Relaxed structures from a DFT study of Al on Hf's site next to Nb on Hf's site in HfO2 (P21/c)

They can include metastable forms and reference structures, such as a clean host or a free molecule. Learned potentials proposed many of the starting structures, and made any amorphous part.

A periodic cell (AlHf46NbO96), relaxed in HSE06:
144
Lattice="-4.2463 10.3485 -5.2284 4.2463 10.3485 5.2284 11.134 -5.1742 -5.2284" pbc="T T T"
Nb 7.763 7.447 -8.924
O 6.121 6.678 -8.23
O 6.701 9.106 -7.718
O 6.681 4.144 -7.635
O 8.532 1.709 -7.055
O 8.374 6.778 -7.106
O 3.424 6.854 -7.069
Hf 5.173 2.869 -6.752
Hf 5.156 7.943 -6.761
Hf -0.028 7.973 -6.755
Hf 7.351 0.226 -6.304
Hf 2.221 5.397 -6.315
Hf 2.234 10.552 -6.313
Hf 7.334 10.562 -6.314
Al 7.442 5.265 -6.121
O 9.078 -0.882 -6.011
O 3.912 4.268 -6.004
O 9.014 4.287 -6.009
O 3.927 9.44 -6.002
O 9.029 9.434 -6.007
O -1.214 9.466 -5.992
O 5.876 6.409 -5.483
O 10.954 -3.866 -5.39
O 10.882 6.495 -5.355
O 10.887 11.674 -5.354
O 5.782 1.343 -5.346
O 10.906 1.315 -5.343
O 0.645 6.502 -5.344
O 0.638 11.67 -5.342
O 5.777 11.669 -5.337
O 6.309 3.855 -5.107
O 1.108 9.013 -5.101
O 6.238 8.989 -5.111
O 8.106 6.037 -4.493
O 2.995 6.083 -4.459
O 8.11 0.897 -4.442
O 2.959 11.231 -4.428
O 8.096 11.23 -4.434
O -2.193 11.288 -4.422
Hf 4.715 4.965 -4.181
Hf 9.807 -0.234 -4.116
Hf 9.794 4.951 -4.146
Hf -0.431 10.121 -4.131
Hf 4.677 10.123 -4.138
Hf 9.807 10.142 -4.135
Hf 9.81 15.338 -4.126
Hf 6.935 7.511 -3.761
Hf 6.914 2.373 -3.704
Hf 12.021 2.369 -3.697
Hf 1.779 7.534 -3.698
Hf 12.023 7.549 -3.706
Hf 1.765 12.715 -3.699
Hf 6.926 12.723 -3.686
Hf 12.04 12.742 -3.7
O 8.563 -1.643 -3.376
O 3.493 3.49 -3.404
O 8.619 3.472 -3.383
O 8.623 8.636 -3.416
O -1.642 8.667 -3.397
O 3.473 8.653 -3.389
O -1.771 13.764 -3.391
O 3.46 13.838 -3.394
O 8.647 13.83 -3.404
O 5.346 6.447 -2.784
O 5.338 1.258 -2.733
O 10.455 1.261 -2.723
O 0.203 6.432 -2.733
O 10.463 6.435 -2.736
O 0.174 11.598 -2.732
O 5.337 11.62 -2.733
O 10.474 11.656 -2.736
O 5.325 16.787 -2.726
O 5.786 -1.259 -2.488
O 0.672 3.917 -2.477
O 5.809 3.923 -2.497
O 10.941 3.911 -2.49
O 0.676 9.093 -2.497
O 5.807 9.101 -2.503
O 10.929 9.114 -2.493
O 0.575 14.232 -2.498
O 5.799 14.271 -2.494
O 7.66 6.858 -1.853
O 2.535 1.687 -1.836
O 7.657 1.694 -1.815
O 12.778 1.695 -1.82
O 2.533 6.852 -1.824
O 12.782 6.878 -1.827
O 2.51 12.051 -1.825
O 7.677 12.064 -1.824
O 2.51 17.214 -1.826
Hf -0.893 2.797 -1.528
Hf 4.241 2.8 -1.537
Hf 9.365 2.799 -1.515
Hf -0.919 8 -1.51
Hf 4.249 7.98 -1.538
Hf 9.357 7.976 -1.531
Hf -0.997 13.086 -1.522
Hf 4.228 13.156 -1.527
Hf 1.335 0.203 -1.132
Hf 1.338 5.393 -1.085
Hf 6.469 5.389 -1.098
Hf 11.588 5.391 -1.087
Hf 1.331 10.563 -1.09
Hf 6.477 10.581 -1.105
Hf 1.303 15.719 -1.094
O 3.026 4.257 -0.767
O 8.167 4.281 -0.778
O 13.309 4.299 -0.789
O 3.038 9.455 -0.795
O 8.17 9.457 -0.791
O 3.02 14.633 -0.786
O 4.878 6.479 -0.13
O 10.009 6.505 -0.12
O 4.893 11.679 -0.129
O 5.354 3.838 0.124
O 10.494 3.844 0.125
O 0.225 9.012 0.115
O 5.359 9.007 0.111
O 10.491 9.026 0.119
O 0.219 14.184 0.118
O 5.348 14.2 0.124
O 0.24 19.369 0.132
O 0.248 3.755 0.186
O 2.074 6.038 0.805
O 7.215 6.071 0.777
O 12.326 6.067 0.779
O 2.075 11.233 0.785
O 7.212 11.239 0.784
O 2.067 16.427 0.783
Hf 3.767 4.932 1.091
Hf 8.922 4.961 1.09
Hf 3.79 10.129 1.073
Hf 8.92 10.137 1.087
Hf 3.78 15.315 1.09
Hf 6.016 7.534 1.52
Hf 11.152 7.554 1.534
Hf 6.034 12.729 1.517
O 2.602 8.64 1.82
O 7.713 8.659 1.834
O 2.599 13.827 1.827
O 4.446 6.414 2.485
O 4.458 11.603 2.474
O 4.916 9.086 2.728
Hf 3.341 7.979 3.707

A periodic cell (AlHf46NbO96, charge -1, net moment 1 μB), relaxed in HSE06:
144
Lattice="-4.2463 10.3485 -5.2284 4.2463 10.3485 5.2284 11.134 -5.1742 -5.2284" pbc="T T T"
Hf 7.711 7.444 -8.915
O 5.975 6.58 -8.166
O 6.718 4.095 -7.654
O 6.676 9.098 -7.721
O 8.529 1.711 -7.052
O 8.389 6.742 -7.032
O 3.38 6.886 -7.047
Hf 5.147 7.92 -6.766
Hf -0.021 7.967 -6.761
Hf 5.19 2.884 -6.748
Hf 7.341 0.231 -6.311
Hf 2.218 5.397 -6.309
Hf 2.236 10.549 -6.309
Hf 7.329 10.555 -6.317
Al 7.482 5.294 -6.126
O 9.042 -0.888 -6.019
O 3.921 4.285 -6.01
O 9.024 4.276 -5.993
O -1.204 9.444 -6.021
O 3.93 9.446 -5.999
O 9.028 9.44 -6.007
O 10.915 -3.868 -5.409
O 5.87 6.423 -5.439
O 5.777 1.35 -5.343
O 10.901 1.333 -5.341
O 0.642 6.5 -5.34
O 10.891 6.489 -5.346
O 0.652 11.674 -5.346
O 5.782 11.673 -5.337
O 10.887 11.68 -5.347
O 6.313 3.861 -5.109
O 1.118 9.009 -5.107
O 6.245 8.994 -5.109
O 8.1 6.017 -4.452
O -2.148 11.226 -4.469
O 8.104 0.908 -4.45
O 2.99 6.079 -4.448
O 2.966 11.233 -4.426
O 8.099 11.236 -4.433
Hf 4.72 4.973 -4.178
Hf 9.797 -0.229 -4.131
Hf 9.803 4.949 -4.135
Hf -0.453 10.128 -4.148
Hf 4.68 10.122 -4.141
Hf 9.809 10.139 -4.137
Nb 9.815 15.343 -4.128
Hf 6.93 7.51 -3.754
Hf 6.914 2.378 -3.703
Hf 12.026 2.368 -3.695
Hf 1.776 7.539 -3.691
Hf 12.024 7.548 -3.709
Hf 1.763 12.716 -3.693
Hf 6.941 12.731 -3.687
Hf 12.028 12.762 -3.688
O 8.548 -1.626 -3.378
O 3.502 3.488 -3.41
O 8.628 3.463 -3.379
O -1.628 8.643 -3.402
O 8.624 8.633 -3.419
O 3.477 8.652 -3.389
O -1.7 13.772 -3.379
O 3.473 13.83 -3.398
O 8.681 13.847 -3.402
O 5.344 6.447 -2.768
O 5.341 1.261 -2.734
O 10.459 1.258 -2.726
O 0.204 6.426 -2.727
O 10.461 6.438 -2.73
O 0.19 11.59 -2.727
O 5.351 11.623 -2.738
O 10.469 11.648 -2.731
O 5.32 16.78 -2.731
O 5.783 -1.253 -2.493
O 0.678 3.917 -2.498
O 5.813 3.926 -2.494
O 10.946 3.915 -2.481
O 0.681 9.086 -2.488
O 5.808 9.103 -2.501
O 10.924 9.112 -2.495
O 0.625 14.231 -2.485
O 5.809 14.272 -2.495
O 2.54 1.694 -1.846
O 7.659 1.696 -1.814
O 12.772 1.703 -1.81
O 2.531 6.86 -1.816
O 7.655 6.869 -1.837
O 12.779 6.878 -1.835
O 2.525 12.045 -1.824
O 7.683 12.081 -1.825
O 2.512 17.208 -1.829
Hf -0.891 2.805 -1.529
Hf 4.241 2.803 -1.535
Hf 9.368 2.799 -1.514
Hf -0.914 8 -1.508
Hf 4.246 7.98 -1.531
Hf 9.358 7.977 -1.531
Hf -1.015 13.072 -1.531
Hf 4.233 13.156 -1.529
Hf 1.342 0.217 -1.103
Hf 1.326 5.383 -1.078
Hf 6.465 5.393 -1.089
Hf 11.6 5.399 -1.076
Hf 1.333 10.562 -1.088
Hf 6.482 10.588 -1.109
Hf 1.304 15.718 -1.089
O 3.029 4.264 -0.771
O 8.173 4.285 -0.781
O 13.321 4.312 -0.764
O 3.043 9.456 -0.787
O 8.176 9.471 -0.802
O 3.028 14.635 -0.789
O 4.889 6.493 -0.125
O 10.015 6.506 -0.119
O 4.898 11.682 -0.133
O 0.213 3.82 0.121
O 5.357 3.841 0.126
O 10.502 3.846 0.129
O 0.239 9.017 0.124
O 5.365 9.017 0.115
O 10.483 9.026 0.117
O 0.216 14.185 0.121
O 5.353 14.201 0.117
O 0.219 19.38 0.13
O 2.073 6.041 0.81
O 7.214 6.063 0.784
O 12.345 6.088 0.775
O 2.086 11.239 0.785
O 7.214 11.239 0.78
O 2.063 16.425 0.79
Hf 3.762 4.912 1.112
Hf 8.924 4.96 1.091
Hf 3.798 10.132 1.082
Hf 8.92 10.138 1.087
Hf 3.776 15.319 1.088
Hf 6.011 7.534 1.525
Hf 11.156 7.557 1.533
Hf 6.036 12.732 1.516
O 7.72 8.646 1.816
O 2.6 8.651 1.833
O 2.596 13.829 1.821
O 4.439 6.411 2.494
O 4.465 11.609 2.469
O 4.919 9.08 2.734
Hf 3.344 7.983 3.716

A periodic cell (AlHf46NbO96, charge -2, net moment 2 μB), relaxed in HSE06:
144
Lattice="-4.2463 10.3485 -5.2284 4.2463 10.3485 5.2284 11.134 -5.1742 -5.2284" pbc="T T T"
Hf 7.74 7.482 -8.907
O 6.045 6.59 -8.151
O 6.712 4.043 -7.724
O 6.682 9.112 -7.719
O 3.4 6.879 -7.051
O 8.527 1.719 -7.048
O 8.415 6.763 -7.017
Hf 5.19 2.889 -6.751
Hf 5.165 7.918 -6.764
Hf -0.015 7.966 -6.757
Hf 7.339 0.237 -6.307
Hf 2.237 5.393 -6.288
Hf 2.236 10.562 -6.317
Hf 7.328 10.56 -6.312
Al 7.495 5.314 -6.067
O 9.046 -0.877 -6.026
O 3.925 4.269 -6.018
O 9.055 4.304 -6.011
O 3.932 9.449 -6.01
O 9.031 9.447 -6.007
O -1.197 9.452 -6.026
O 5.93 6.445 -5.458
O 10.919 -3.867 -5.4
O 10.899 1.337 -5.343
O 5.765 1.36 -5.342
O 0.629 6.497 -5.344
O 10.908 6.492 -5.342
O 0.65 11.678 -5.348
O 5.777 11.675 -5.342
O 10.881 11.678 -5.344
O 6.422 3.88 -5.188
O 1.12 9.007 -5.11
O 6.241 8.997 -5.105
O -2.162 11.217 -4.452
O 8.091 0.906 -4.446
O 8.142 6.029 -4.432
O 2.973 6.083 -4.448
O 2.966 11.238 -4.432
O 8.09 11.23 -4.43
Nb 4.766 4.968 -4.207
Hf 9.786 -0.219 -4.133
Hf 9.821 4.946 -4.135
Hf -0.449 10.131 -4.149
Hf 4.679 10.121 -4.144
Hf 9.799 10.133 -4.132
Hf 9.819 15.341 -4.123
Hf 6.89 2.418 -3.723
Hf 12.028 2.366 -3.697
Hf 1.788 7.528 -3.698
Hf 6.908 7.484 -3.746
Hf 12.028 7.549 -3.703
Hf 1.76 12.721 -3.701
Hf 6.927 12.729 -3.681
Hf 12.019 12.762 -3.689
O 8.565 -1.651 -3.395
O 3.473 3.459 -3.385
O 8.642 3.457 -3.396
O -1.623 8.634 -3.416
O 8.615 8.631 -3.416
O 3.479 8.656 -3.391
O -1.681 13.786 -3.37
O 3.471 13.832 -3.403
O 8.632 13.836 -3.405
O 5.337 1.26 -2.739
O 10.458 1.261 -2.728
O 0.203 6.428 -2.729
O 10.473 6.433 -2.728
O 5.349 6.486 -2.702
O 0.19 11.599 -2.731
O 5.337 11.624 -2.738
O 10.466 11.633 -2.729
O 5.326 16.782 -2.728
O 5.789 -1.254 -2.493
O 0.669 3.921 -2.492
O 5.853 3.91 -2.498
O 10.948 3.911 -2.486
O 0.677 9.099 -2.491
O 5.811 9.114 -2.503
O 10.927 9.107 -2.494
O 0.638 14.24 -2.486
O 5.801 14.272 -2.493
O 2.533 1.69 -1.826
O 7.658 1.7 -1.824
O 12.775 1.698 -1.814
O 2.52 6.878 -1.804
O 7.674 6.856 -1.835
O 12.777 6.885 -1.819
O 2.522 12.051 -1.828
O 7.676 12.067 -1.821
O 2.512 17.211 -1.823
Hf 4.231 2.826 -1.562
Hf -0.887 2.805 -1.526
Hf 9.356 2.8 -1.522
Hf -0.911 8.006 -1.517
Hf 4.256 7.969 -1.534
Hf 9.354 7.979 -1.534
Hf -1.002 13.076 -1.52
Hf 4.234 13.157 -1.529
Hf 1.343 0.213 -1.108
Hf 1.328 5.389 -1.081
Hf 6.453 5.397 -1.102
Hf 11.591 5.394 -1.08
Hf 1.341 10.562 -1.091
Hf 6.479 10.585 -1.108
Hf 1.305 15.721 -1.082
O 3.021 4.269 -0.759
O 8.172 4.289 -0.788
O 13.299 4.296 -0.798
O 3.051 9.471 -0.793
O 8.178 9.469 -0.799
O 3.025 14.633 -0.788
O 4.878 6.492 -0.101
O 10.004 6.512 -0.119
O 4.895 11.678 -0.137
O 0.213 3.827 0.124
O 5.356 3.849 0.12
O 10.491 3.845 0.124
O 0.255 9.013 0.12
O 5.37 9.007 0.11
O 10.488 9.031 0.119
O 0.216 14.183 0.125
O 5.347 14.197 0.117
O 0.241 19.362 0.101
O 2.071 6.038 0.813
O 7.211 6.063 0.783
O 12.305 6.054 0.786
O 2.089 11.236 0.795
O 7.2 11.216 0.791
O 2.061 16.412 0.796
Hf 3.774 4.925 1.11
Hf 8.922 4.962 1.087
Hf 3.806 10.135 1.076
Hf 8.92 10.142 1.089
Hf 3.78 15.319 1.088
Hf 6.015 7.534 1.526
Hf 11.151 7.554 1.535
Hf 6.053 12.742 1.526
O 2.611 8.64 1.817
O 7.728 8.64 1.817
O 2.6 13.824 1.822
O 4.441 6.416 2.503
O 4.457 11.606 2.477
O 4.924 9.084 2.721
Hf 3.347 7.983 3.707

A periodic cell (AlHf46NbO96), relaxed in DD-r2SCAN (22% exact exchange):
144
Lattice="-4.2408 10.328 -5.2028 4.2408 10.328 5.2028 11.0645 -5.164 -5.2028" pbc="T T T"
Nb 7.696 7.436 -8.881
O 6.063 6.655 -8.178
O 6.657 9.085 -7.688
O 6.639 4.128 -7.609
O 8.307 6.771 -7.055
O 8.457 1.725 -7.004
O 3.374 6.86 -7.017
Hf 5.131 2.859 -6.719
Hf 5.113 7.925 -6.727
Hf -0.045 7.954 -6.722
Hf 7.296 0.222 -6.275
Hf 2.19 5.383 -6.284
Hf 2.203 10.529 -6.283
Hf 7.28 10.537 -6.284
Al 7.393 5.252 -6.09
O 9.031 -0.86 -5.999
O 3.889 4.277 -5.992
O 8.965 4.293 -5.992
O 3.904 9.44 -5.989
O 8.981 9.431 -5.994
O -1.212 9.464 -5.979
O 5.827 6.398 -5.45
O 10.88 -3.855 -5.357
O 5.733 1.343 -5.315
O 10.832 1.316 -5.311
O 0.621 6.492 -5.312
O 10.809 6.484 -5.322
O 5.728 11.649 -5.306
O 0.615 11.651 -5.312
O 10.812 11.654 -5.321
O 6.275 3.849 -5.091
O 1.096 8.994 -5.081
O 6.2 8.971 -5.093
O 8.042 6.008 -4.454
O 8.045 0.879 -4.406
O 2.956 6.054 -4.421
O 2.92 11.191 -4.39
O 8.031 11.188 -4.395
O -2.202 11.252 -4.39
Hf 4.685 4.96 -4.163
Hf 9.748 -0.228 -4.097
Hf 9.737 4.943 -4.124
Hf -0.439 10.106 -4.112
Hf 4.645 10.107 -4.117
Hf 9.749 10.124 -4.114
Hf 9.753 15.309 -4.107
Hf 6.869 2.373 -3.687
Hf 11.952 2.368 -3.679
Hf 1.759 7.523 -3.68
Hf 6.889 7.5 -3.742
Hf 11.953 7.537 -3.688
Hf 1.744 12.694 -3.68
Hf 6.881 12.701 -3.668
Hf 11.966 12.725 -3.678
O 8.524 -1.655 -3.375
O 8.582 3.446 -3.381
O 3.48 3.467 -3.405
O -1.632 8.635 -3.395
O 3.46 8.618 -3.389
O 8.586 8.6 -3.416
O -1.759 13.723 -3.385
O 3.448 13.792 -3.393
O 8.61 13.783 -3.405
O 5.307 6.432 -2.764
O 5.3 1.254 -2.715
O 10.391 1.254 -2.704
O 0.188 6.419 -2.713
O 10.399 6.419 -2.716
O 0.161 11.573 -2.713
O 5.298 11.594 -2.714
O 10.41 11.627 -2.716
O 5.286 16.752 -2.708
O 5.758 -1.254 -2.48
O 0.669 3.912 -2.471
O 5.781 3.917 -2.491
O 10.888 3.904 -2.482
O 0.674 9.077 -2.489
O 5.781 9.083 -2.498
O 10.877 9.095 -2.486
O 0.574 14.205 -2.49
O 5.771 14.244 -2.487
O 2.507 1.702 -1.814
O 7.602 1.71 -1.79
O 12.698 1.71 -1.794
O 2.504 6.856 -1.798
O 7.605 6.863 -1.827
O 12.702 6.883 -1.801
O 2.481 12.047 -1.799
O 7.624 12.057 -1.799
O 2.48 17.199 -1.801
Hf -0.89 2.789 -1.522
Hf 4.219 2.792 -1.531
Hf 9.317 2.79 -1.507
Hf -0.915 7.982 -1.502
Hf 4.227 7.96 -1.531
Hf 9.31 7.957 -1.523
Hf -0.993 13.056 -1.512
Hf 4.205 13.127 -1.519
Hf 1.325 0.201 -1.127
Hf 1.326 5.378 -1.078
Hf 6.433 5.375 -1.092
Hf 11.528 5.377 -1.081
Hf 1.322 10.539 -1.084
Hf 6.442 10.556 -1.1
Hf 1.293 15.686 -1.088
O 3.021 4.265 -0.777
O 8.139 4.291 -0.791
O 13.256 4.309 -0.803
O 3.036 9.455 -0.808
O 8.143 9.457 -0.804
O 3.017 14.624 -0.799
O 4.848 6.468 -0.123
O 9.955 6.495 -0.114
O 4.864 11.658 -0.123
O 5.336 3.83 0.118
O 10.451 3.835 0.12
O 0.234 8.993 0.11
O 5.343 8.988 0.103
O 10.448 9.006 0.113
O 0.225 14.154 0.112
O 5.33 14.172 0.118
O 0.248 19.331 0.123
O 0.254 3.748 0.177
O 2.053 6.008 0.819
O 7.17 6.04 0.79
O 12.257 6.037 0.792
O 2.056 11.192 0.799
O 7.168 11.2 0.795
O 2.047 16.379 0.797
Hf 3.754 4.926 1.087
Hf 8.885 4.955 1.085
Hf 3.779 10.112 1.067
Hf 8.883 10.121 1.081
Hf 3.765 15.29 1.085
Hf 5.99 7.523 1.512
Hf 11.101 7.543 1.526
Hf 6.009 12.708 1.509
O 2.61 8.603 1.793
O 7.695 8.624 1.808
O 2.605 13.781 1.8
O 4.426 6.4 2.479
O 4.438 11.579 2.467
O 4.908 9.07 2.708
Hf 3.339 7.96 3.689

A periodic cell (AlHf46NbO96, charge -1, net moment 1 μB), relaxed in DD-r2SCAN (22% exact exchange):
144
Lattice="-4.2408 10.328 -5.2028 4.2408 10.328 5.2028 11.0645 -5.164 -5.2028" pbc="T T T"
Hf 7.648 7.436 -8.871
O 5.922 6.564 -8.116
O 6.629 9.082 -7.689
O 6.672 4.084 -7.625
O 8.455 1.728 -7.002
O 8.319 6.74 -6.982
O 3.332 6.893 -6.997
Hf 5.146 2.874 -6.716
Hf 5.103 7.906 -6.731
Hf -0.038 7.951 -6.727
Hf 7.287 0.229 -6.281
Hf 2.188 5.385 -6.279
Hf 2.205 10.529 -6.28
Hf 7.274 10.532 -6.287
Al 7.428 5.28 -6.092
O 8.995 -0.865 -6.007
O 3.897 4.296 -5.997
O 8.974 4.284 -5.976
O -1.201 9.448 -6.01
O 3.906 9.449 -5.986
O 8.98 9.44 -5.995
O 10.843 -3.855 -5.378
O 5.82 6.415 -5.406
O 10.827 1.335 -5.311
O 5.728 1.353 -5.312
O 0.618 6.492 -5.309
O 10.817 6.479 -5.314
O 0.628 11.656 -5.316
O 5.733 11.655 -5.306
O 10.812 11.661 -5.316
O 6.279 3.857 -5.093
O 1.105 8.992 -5.087
O 6.207 8.978 -5.09
O 8.04 0.892 -4.414
O 8.035 5.989 -4.414
O 2.951 6.051 -4.411
O -2.16 11.192 -4.435
O 2.926 11.195 -4.387
O 8.034 11.196 -4.395
Hf 4.689 4.97 -4.159
Hf 9.74 -0.222 -4.111
Hf 9.745 4.944 -4.115
Hf -0.46 10.114 -4.127
Hf 4.647 10.109 -4.12
Hf 9.752 10.124 -4.116
Nb 9.759 15.315 -4.11
Hf 6.869 2.38 -3.687
Hf 11.956 2.369 -3.678
Hf 1.756 7.53 -3.674
Hf 6.884 7.501 -3.736
Hf 11.953 7.538 -3.692
Hf 1.743 12.697 -3.675
Hf 6.895 12.711 -3.669
Hf 11.956 12.744 -3.669
O 8.509 -1.636 -3.376
O 8.591 3.44 -3.379
O 3.489 3.466 -3.411
O -1.617 8.612 -3.402
O 3.465 8.619 -3.389
O 8.587 8.598 -3.419
O -1.689 13.733 -3.375
O 3.461 13.786 -3.399
O 8.64 13.8 -3.4
O 5.302 1.259 -2.717
O 10.394 1.255 -2.708
O 0.189 6.415 -2.709
O 5.304 6.434 -2.748
O 10.397 6.424 -2.711
O 0.176 11.568 -2.709
O 5.311 11.6 -2.719
O 10.405 11.622 -2.713
O 5.281 16.747 -2.713
O 5.754 -1.246 -2.486
O 0.675 3.914 -2.492
O 5.785 3.923 -2.489
O 10.893 3.911 -2.475
O 0.678 9.073 -2.481
O 5.781 9.087 -2.496
O 10.872 9.096 -2.489
O 0.623 14.208 -2.478
O 5.78 14.248 -2.489
O 2.512 1.711 -1.824
O 7.604 1.714 -1.789
O 12.693 1.72 -1.785
O 2.502 6.867 -1.791
O 7.599 6.877 -1.812
O 12.7 6.885 -1.811
O 2.496 12.042 -1.799
O 7.628 12.075 -1.8
O 2.482 17.196 -1.805
Hf -0.888 2.798 -1.523
Hf 4.218 2.797 -1.529
Hf 9.32 2.793 -1.506
Hf -0.911 7.983 -1.502
Hf 4.224 7.962 -1.524
Hf 9.31 7.96 -1.523
Hf -1.012 13.046 -1.522
Hf 4.21 13.129 -1.522
Hf 1.332 0.216 -1.1
Hf 1.315 5.372 -1.073
Hf 6.429 5.381 -1.084
Hf 11.539 5.388 -1.072
Hf 1.323 10.54 -1.084
Hf 6.446 10.564 -1.104
Hf 1.294 15.687 -1.084
O 3.025 4.275 -0.783
O 8.145 4.298 -0.795
O 13.267 4.322 -0.78
O 3.041 9.458 -0.801
O 8.149 9.473 -0.816
O 3.025 14.628 -0.802
O 4.857 6.484 -0.118
O 9.959 6.497 -0.113
O 4.869 11.663 -0.127
O 0.22 3.813 0.116
O 5.339 3.834 0.119
O 10.458 3.84 0.123
O 0.246 9 0.117
O 5.348 8.999 0.107
O 10.44 9.01 0.111
O 0.222 14.156 0.115
O 5.334 14.174 0.111
O 0.23 19.34 0.119
O 2.053 6.013 0.822
O 7.168 6.034 0.797
O 12.275 6.064 0.785
O 2.066 11.2 0.798
O 7.169 11.2 0.792
O 2.043 16.377 0.803
Hf 3.75 4.909 1.105
Hf 8.886 4.955 1.085
Hf 3.786 10.118 1.075
Hf 8.883 10.125 1.082
Hf 3.763 15.295 1.083
Hf 5.986 7.525 1.516
Hf 11.104 7.548 1.525
Hf 6.011 12.713 1.506
O 2.607 8.617 1.805
O 7.703 8.613 1.79
O 2.603 13.785 1.794
O 4.419 6.4 2.487
O 4.445 11.587 2.461
O 4.91 9.068 2.712
Hf 3.343 7.965 3.695

A periodic cell (AlHf46NbO96, charge -2, net moment 2 μB), relaxed in DD-r2SCAN (22% exact exchange):
144
Lattice="-4.2408 10.328 -5.2028 4.2408 10.328 5.2028 11.0645 -5.164 -5.2028" pbc="T T T"
Hf 7.678 7.469 -8.864
O 5.991 6.573 -8.105
O 6.666 4.038 -7.69
O 6.637 9.094 -7.687
O 8.454 1.735 -6.998
O 8.349 6.759 -6.969
O 3.354 6.883 -7.001
Hf 5.15 2.879 -6.719
Hf -0.031 7.948 -6.724
Hf 5.123 7.901 -6.729
Hf 7.286 0.233 -6.278
Hf 2.206 5.38 -6.259
Hf 2.207 10.537 -6.287
Hf 7.276 10.535 -6.282
O 9.002 -0.855 -6.015
O 3.897 4.274 -6.01
O 9.005 4.31 -5.994
Al 7.443 5.302 -6.038
O 3.91 9.449 -5.996
O 8.985 9.445 -5.994
O -1.193 9.452 -6.014
O 10.848 -3.858 -5.369
O 5.89 6.438 -5.43
O 10.826 1.336 -5.312
O 5.717 1.359 -5.311
O 0.602 6.488 -5.314
O 10.836 6.481 -5.311
O 0.627 11.657 -5.318
O 5.73 11.654 -5.31
O 10.808 11.657 -5.313
O 6.385 3.867 -5.168
O 1.108 8.989 -5.09
O 6.205 8.981 -5.085
O 8.03 0.888 -4.409
O 8.079 6 -4.393
O 2.928 6.057 -4.414
O -2.173 11.18 -4.417
O 2.927 11.197 -4.393
O 8.028 11.189 -4.392
Nb 4.731 4.962 -4.187
Hf 9.733 -0.215 -4.113
Hf 9.765 4.939 -4.115
Hf -0.455 10.115 -4.128
Hf 4.648 10.105 -4.122
Hf 9.744 10.117 -4.111
Hf 9.764 15.314 -4.103
Hf 6.85 2.414 -3.705
Hf 11.96 2.365 -3.68
Hf 1.766 7.518 -3.68
Hf 6.868 7.476 -3.728
Hf 11.96 7.537 -3.685
Hf 1.741 12.699 -3.683
Hf 6.885 12.707 -3.664
Hf 11.951 12.741 -3.671
O 8.527 -1.663 -3.394
O 3.459 3.431 -3.383
O 8.607 3.431 -3.395
O -1.61 8.6 -3.415
O 3.468 8.621 -3.39
O 8.582 8.597 -3.415
O -1.669 13.743 -3.367
O 3.46 13.786 -3.402
O 8.599 13.787 -3.409
O 5.301 1.255 -2.72
O 10.396 1.256 -2.709
O 0.189 6.414 -2.71
O 10.41 6.418 -2.709
O 5.318 6.473 -2.687
O 0.179 11.575 -2.712
O 5.299 11.598 -2.719
O 10.404 11.607 -2.712
O 5.289 16.746 -2.709
O 5.762 -1.25 -2.486
O 0.668 3.915 -2.485
O 5.825 3.902 -2.487
O 10.897 3.906 -2.479
O 0.675 9.084 -2.484
O 5.787 9.097 -2.497
O 10.878 9.09 -2.487
O 0.637 14.214 -2.478
O 5.775 14.245 -2.487
O 2.504 1.704 -1.802
O 7.606 1.713 -1.798
O 12.697 1.713 -1.789
O 2.494 6.881 -1.78
O 7.623 6.862 -1.808
O 12.699 6.892 -1.793
O 2.494 12.046 -1.801
O 7.625 12.058 -1.798
O 2.483 17.197 -1.799
Hf 4.21 2.816 -1.554
Hf -0.883 2.796 -1.52
Hf 9.312 2.791 -1.513
Hf 4.235 7.95 -1.527
Hf -0.908 7.988 -1.508
Hf 9.31 7.96 -1.525
Hf -0.997 13.048 -1.511
Hf 4.213 13.128 -1.521
Hf 1.334 0.209 -1.104
Hf 1.319 5.375 -1.075
Hf 6.42 5.383 -1.097
Hf 11.533 5.38 -1.076
Hf 1.333 10.538 -1.086
Hf 6.446 10.56 -1.103
Hf 1.297 15.687 -1.077
O 3.019 4.277 -0.769
O 8.147 4.299 -0.8
O 13.249 4.307 -0.813
O 3.05 9.471 -0.807
O 8.153 9.469 -0.812
O 3.023 14.623 -0.801
O 4.85 6.48 -0.097
O 9.952 6.501 -0.113
O 4.867 11.657 -0.131
O 0.222 3.818 0.119
O 5.34 3.839 0.115
O 10.45 3.836 0.118
O 0.264 8.994 0.114
O 5.354 8.988 0.103
O 10.447 9.012 0.113
O 0.223 14.153 0.119
O 5.329 14.167 0.111
O 0.25 19.322 0.095
O 2.052 6.008 0.825
O 7.168 6.032 0.796
O 12.239 6.023 0.798
O 2.07 11.194 0.808
O 7.157 11.175 0.803
O 2.041 16.362 0.809
Hf 3.762 4.918 1.105
Hf 8.886 4.955 1.083
Hf 3.794 10.117 1.07
Hf 8.884 10.126 1.084
Hf 3.768 15.293 1.083
Hf 5.991 7.522 1.517
Hf 11.103 7.542 1.527
Hf 6.027 12.718 1.517
O 2.62 8.603 1.79
O 7.711 8.604 1.79
O 2.609 13.777 1.795
O 4.423 6.402 2.495
O 4.437 11.581 2.47
O 4.917 9.068 2.701
Hf 3.346 7.964 3.688
